| compound | symmetry | method | volume [Å³/atom] |
|---|---|---|---|
| Ca1 La1 Ni1 Si1 | R3m | r²SCAN+rVV10 | 26.8 |